First-principles data

Formula & Space group & Case & Method & Remark & Result \\
\hline
Li4BaN2 & I41/amd & - & DFT-PBE & doubtful & mean electronic relative permittivity 7.183 \\
(010) CuAuSb surface & Pmm2 & 14.7 Å film & DFT-r2SCAN & - & density of states within about 0.2 eV of the Fermi level 0.319 states/eV per atom \\
AlIn3N2P2 & Cm & - & PET-OMat-S (machine-learned potential) & - & formation energy -0.18 eV/atom \\
Mo2Se3Te & Cm & sheet, 1 layer & PBE+D3(BJ) & doubtful & ionization potential 4.92 eV \\
ZnSnSe$_{2}$ & R3m & - & MACE-MPA-0+D3(BJ) (machine-learned potential) & - & lowest optical phonon at the zone centre (negative if imaginary) 29.80 cm⁻¹ \\
(010) PdPtSe$_{4}$ surface & P2$_{1}$/c & 5.9 Å film & DFT-PBE & - & ionization potential 5.23 eV \\
lead(II) oxide & P4/nmm & isolated sheet, 4 layers & rVV10 & - & cleavage energy 0.46 J/m2 \\
MgAl2H8 & - & Cd substituting for Al in a sheet, 1 in 8 & DFT-HSE06 & - & calculated gap between filled and empty levels 2.783 eV; largest spin moment on one atom 0.328 μB \\
Ga$_{2}$AlN$_{3}$ & Cmc2$_{1}$ & - & SevenNet-l3i5+D3(BJ) (machine-learned potential) & - & formation energy -0.92 eV/atom \\
(110) Pt$_{3}$Cs$_{2}$S$_{2}$Se$_{2}$ surface & Fmm2 & 5.6 Å film & DFT-PBE & doubtful: it includes the strain energy of another functional's geometry & surface energy 0.63 J/m2 \\
CoAuSi2 & Pmn21 & (100) surface, 7.0 Å film & vdW-DF-cx & - & work function 4.70 eV \\
Zn4Sn4SbP7 & P1 & - & MACE-MPA-0+D3(BJ) (machine-learned potential) & - & formation energy -0.13 eV/atom \\
In3GaSb4 & P-43m & - & PET-MAD-S 1.6 (machine-learned potential) & - & Poisson's ratio (Hill average) 0.287; Vickers hardness (empirical estimate) 3.270 GPa; longitudinal speed of sound in a polycrystal 3.598 km/s; transverse speed of sound in a polycrystal 1.967 km/s; elastic Debye temperature 202.7 K \\
(001) rutile germanium dioxide surface & - & 8.7 Å film & DFT-r2SCAN & - & electron affinity 5.97 eV \\
CdAl2Se4 & I41/amd & In substituting for Cd, 1 in 4 & DFT-PBEsol & - & lattice constant a 7.717 Å; lattice constant c 10.74 Å; mean distance from the doped site to its 4 nearest neighbours 2.625 Å; change in volume per atom 0.989 % \\
Zr$_{3}$HfO$_{8}$ & I-42m & - & DFT-PBE & doubtful: it includes the strain energy of another functional's geometry & formation energy -3.43 eV/atom \\